| crystal | space group | system | functional | remark | computed band gap [eV] |
|---|---|---|---|---|---|
| Ti6O | P-31m | +1% uniaxial strain along [0001] | HSE06 | - | 0.00 |
| Cu1 La3 S7 Zr1 | P6₃ | -1.2% (101̄0) biaxial strain | HISS | - | 3.19 |
| ordered Hf₀.₅Zr₀.₅PtPd₂ | P4/mmm | +1.6% (110) biaxial strain | SCAN | - | 0.00 |
| Mo8Cr | I4/mmm | +2% biaxial strain in the (001) plane, other dimensions held | HSE06 | - | 0.00 |
| As1 Ba1 Rb1 | P6̄2m | - | HSE06 | - | 0.90 |
| Mg1 Mo5 S8 | F4̄3m | - | PBEsol | doubtful: the gap is so narrow that the bands may be crossed or inverted | 0.09 |
| C₂₈H₂₂O₂S₄ | P2₁/c | under 4 GPa | HSE06+D3(BJ) | - | 1.51 |
| Al4 Ge1 S10 Zr1 | Amm2 | +1% (100) biaxial strain | MN12-SX | - | 1.25 |
| LaAg3Sb2 | P-3m1 | +1.12% shear strain between [1-100] and [11-20] | SOGGA | - | 0.00 |
| Fe3Ge | Pm-3m | -2% uniaxial strain along [001] | WC | - | 0.00 |
| Ru2 Sb3 | R3̄c | - | r²SCAN | - | 0.00 |
| C6 Co1 Cs2 Li1 N6 | Fm3̄m | - | LDA | - | 4.17 |
| alpha-TiAu | - | -2% (001) biaxial strain | HSE06 | - | 0.00 |
| Hf4 Mn5 W1 | P4/mmm | - | LDA | - | 0.00 |
| CrSb3Se6S2 | C2/m | - | HSE06 | - | 0.00 |
| Cd1 Sn5 Te6 | C2/m | +1% strain applied along the [010] axis | WC | - | 0.00 |